Calculated properties

| Compound | Space group | Theory | Remark | Result |
|---|---|---|---|---|
| CuAgAl | C2/m | r²SCAN | - | mean Bader basin volume V$_{Bader}$ of Cu 15.5 Å^3; mean Bader basin volume V$_{Bader}$ of Ag 18.0 Å^3; mean Bader basin volume V$_{Bader}$ of Al 9.9 Å^3 |
| KCmGeS$_4$ | P2$_1$ | r²SCAN+rVV10 | - | b-axis hole mass m$_h$,b 0.35 m_0; m$_h$ at 6° to [100] 4.4 m_0; m$_h$ at 6° to the (001) plane normal 23 m_0 |
| C$_6$H$_{15}$BaO$_{13}$P$_3$ | P$\bar{1}$ | r²SCAN with spin–orbit coupling | - | r2SCAN gap with SOC 4.04 eV |
| Ba$_3$Ir$_2$O$_7$ | I4/mmm | r²SCAN | - | L* value 49; CIELAB a* -6; CIELAB b* -7; CIE 1976 a,b chroma 9 |
| Cs$_3$SrMn$_2$Br$_9$ | P$\bar{3}$m1 | r²SCAN+U+rVV10 shifted to the HSE06 gap | - | optical absorption edge at 1 μm⁻¹ (direct transitions only) 5.06 eV; calculated onset energy in excess of the band gap E$_g$ 0.22 eV; optical absorption edge at 10 μm⁻¹ (direct transitions only) 5.16 eV; α at 589 nm (direct transitions only) 0.00 per μm; maximum theoretical PV efficiency for a 0.5-micrometer-thick absorber (direct absorption only) 0.0 % |
| Sc$_3$Au$_9$Zn$_2$ | Immm | r²SCAN | - | ρλ along the worst axis 20.9 ×10⁻¹⁶ Ω m² |
| Mg$_2$PdIn$_8$ | P4/mmm | r²SCAN | - | width of the hyperbolic frequency range 0.00 eV; average interband dielectric loss factor ε″ over the 800–2500 nm band 79 |
| ordered Sr$_{0.75}$Ca$_{0.25}$Sn$_4$ | Imm2 | r²SCAN | - | electric field gradient (EFG) V$_{zz}$ at calcium nuclei 0.34 ×10²¹ V/m²; (V$_{xx}$ − V$_{yy}$)/V$_{zz}$ at the Ca site 0.50; size of the Ca NMR quadrupolar coupling C$_Q$ 0.339 MHz; highest nuclear quadrupole resonance frequency of calcium 0.071 MHz |
| MgNi2Pt9 | P4/mmm | r²SCAN | - | V/N 14.6 A^3/atom |
| Ti$_6$CSb$_2$ | I4/mmm | r²SCAN | - | mean Bader effective charge Q$_B$ of Ti 0.93 e; mean Bader effective charge Q$_B$ of C -2.19 e; mean Bader effective charge Q$_B$ of Sb -1.68 e |
| Ca$_2$ScPt$_3$Ge$_4$ | P$\bar{4}$m2 | r²SCAN | metallic, and in good metals electrons carry most of the heat | B/G ratio 3.55; P-wave velocity V$_P$ 4.11 km s⁻¹; sound velocity v$_T$ (shear mode) 1.86 km s⁻¹; mean acoustic wave velocity 2.09 km s⁻¹; characteristic Debye temperature Θ 231 K; minimum lattice thermal conductivity 0.60 W/(m·K) |
| Co$_4$ZnGa$_5$ | P4/mmm | r²SCAN | - | interband imaginary permittivity ε″ at 0.5 eV 67; interband imaginary permittivity ε″ at 0.75 eV 42; interband imaginary permittivity ε″ at 1 eV 30; interband imaginary permittivity ε″ at 1.25 eV 32; interband imaginary permittivity ε″ at 1.5 eV 27; interband imaginary permittivity ε″ at 2 eV 22 |